Computed values

Compound	System	Functional	Remark	Decadic logarithm of the reactive sticking coefficient at 300 °C in the absence of blocking by the layer
reaction Ir(CH2CHCHCH2)(Cp)* → Ir(cyclo[CCHCHCHCH])(CH2CHCHCH2)* + H* on Ir(111) precovered with 1.9 (Cp) per nm²	1.61 nm² of surface per periodic cell	harmonic transition-state theory on r²SCAN+rVV10//rev-vdW-DF2	the same calculation in rev-vdW-DF2 missed its lab check on clean surfaces' barriers; the layer has a lower arrangement that the search missed; any barrier to entering the layer is left out; may be too fast, as any rise to the separated fragments isn't counted	0.0